Simulation summary

Q: What does r²SCAN+SOC give for TiAu2Zn2 (space group Cmcm)?
A: The energy of formation is -0.32 eV/atom.

Q: What does r²SCAN+D3(BJ) give for Hf3SnSe6Te2 (space group No. 8)?
A: The energy of formation is -1.12 eV/atom.

Task: estimate the r2SCAN result for CaAg2In intermetallic (space group No. 225).
Answer: energy of formation -0.32 eV/atom

Q: What does PBEsol give for Ta3Mo2 (space group I4/mmm)?
A: The energy of formation is -0.17 eV/atom.

Task: estimate the MACE-MPA-0 (machine-learned potential) result for Cu2Sn3 intermetallic (space group No. 194).
Answer: energy of formation 0.01 eV/atom

Task: estimate the r2SCAN result for LaY5Ni4Au4 intermetallic (space group No. 1).
Answer: energy of formation -0.69 eV/atom

Task: estimate the LAK result for the niobium molybdenum silicide Nb2MoSi2 (space group No. 127) (remark: doubtful: it includes the strain energy of another functional's geometry).
Answer: energy of formation -0.56 eV/atom

Task: estimate the PET-OMat-S (machine-learned potential) result for ScTi3 intermetallic (space group No. 59).
Answer: energy of formation 0.06 eV/atom

Task: estimate the HSE06 result for CaPtAl4 intermetallic (space group No. 63) (remark: doubtful: it includes the strain energy of another functional's geometry).
Answer: energy of formation -0.69 eV/atom

Task: estimate the PET-OMAD-S (machine-learned potential) result for ordered Mg0.25Cd0.5Zn0.25Te0.75S0.25 (space group No. 8).
Answer: energy of formation -0.56 eV/atom

Task: estimate the r²SCAN+rVV10 result for a two-dimensional (2D) nanosheet of titanium manganese selenide TiMnSe4 (space group No. 12) (1 ML).
Answer: energy of formation -0.90 eV/atom

Task: estimate the SCAN+rVV10 result for the barium palladium phosphide BaPdP (space group No. 109) (remark: doubtful: it includes the strain energy of another functional's geometry).
Answer: energy of formation -1.03 eV/atom

Q: What does PET-OMat-S (machine-learned potential) give for Fe5Ni4Ir2Ga (space group P1)?
A: The energy of formation is -0.10 eV/atom.

Q: What does PBEsol give for ordered Sc4AsSe2.5S0.5 (space group No. 71)?
A: The energy of formation is -1.66 eV/atom.

Q: What does r2SCAN give for the hafnium palladium germanide Hf2PdGe2 (space group No. 127)?
A: The energy of formation is -0.71 eV/atom.

Q: What does r²SCAN+rVV10+SOC give for MgHg2Se2S (space group P1)?
A: The energy of formation is -0.67 eV/atom.